Simulation summary

oxygen vacancy in amorphous Ga–Zn–O (Ga:Zn = 5:1), EF = E_CBM, μ = ½E(O₂)
functional: HSE06 (relaxed in HSE06)
remark: a learned potential made the glass; not checked against measurements
standard deviation over sites of the formation energy (charge +2): 0.56 eV

an O vacancy holding one H in amorphous In-Si oxide (In:Si = 5:1), Fermi level at the conduction band minimum, against ½O2 and ½H2
functional: HISS
remark: a learned potential made the glass; not checked against measurements
standard deviation over sites of the formation energy (charge +1): 0.47 eV

interstitial H in amorphous In-Ga-Zn oxide (In:Ga:Zn = 4:1:1), Fermi level at the conduction band minimum, against ½H2
functional: HSE06 (relaxed in HSE06)
remark: a learned potential made the glass; not checked against measurements
standard deviation over sites of the formation energy (charge +1): 0.23 eV

amorphous indium gallium zinc oxide (In:Ga:Zn = 10:1:1 in atomic ratio) with interstitial oxygen, EF = E_CBM, μ = ½E(O₂)
functional: hybrid DFT (HSE06)
remark: a learned potential made the glass; not checked against measurements, and a related check on crystals missed
standard deviation over sites of the formation energy (charge 0): 0.21 eV

oxygen vacancy in amorphous In–Si–O (In:Si = 14:1), EF = E_CBM, μ = ½E(O₂)
functional: DD-PBE0
remark: a learned potential made the glass; not checked against measurements
standard deviation over sites of the formation energy (charge +2): 0.71 eV

oxygen vacancy in amorphous Sn–Zn–O (Sn:Zn = 1:1), EF = E_CBM, μ = ½E(O₂)
functional: HSE06 (relaxed in HSE06)
remark: a learned potential made the glass; not checked against measurements; some of its traps are shallow in r2SCAN, and may ionise in a larger cell
standard deviation over sites of the formation energy (charge 0): 0.50 eV

amorphous aluminum tin zinc oxide (Al:Sn:Zn = 1:2:4 in atomic ratio) with interstitial hydrogen, EF = E_CBM, μ = ½E(H₂)
functional: hybrid DFT (HSE06)
remark: a learned potential made the glass; not checked against measurements
standard deviation over sites of the formation energy (charge +1): 0.32 eV
standard deviation over sites of the formation energy (charge -1, counting only the hydride at -1): 0.40 eV

amorphous indium gallium tin oxide (In:Ga:Sn = 4:1:1 in atomic ratio) with interstitial hydrogen, EF = E_CBM, μ = ½E(H₂)
functional: HSE06 (relaxed in HSE06)
remark: a learned potential made the glass; not checked against measurements
standard deviation over sites of the formation energy (charge +1): 0.25 eV
standard deviation over sites of the formation energy (charge -1, counting only the hydride at -1): 0.38 eV

O vacancy holding one H in amorphous In-Sn oxide (In:Sn = 1:1), EF = E_CBM, μ referenced to ½O₂ and ½H₂
functional: DD-PBE0
remark: a learned potential made the glass; not checked against measurements; some of its traps are shallow in r2SCAN, and may ionise in a larger cell; at some sites another trap is over 1 eV lower
standard deviation over sites of the formation energy (charge -1): 0.83 eV

oxygen vacancy in amorphous In–W–O (In:W = 5:1), EF = E_CBM, μ = ½E(O₂)
functional: HISS
remark: a learned potential made the glass; not checked against measurements; single trapped electrons weren't searched, and may be lower in hybrids
standard deviation over sites of the formation energy (charge +2): 0.70 eV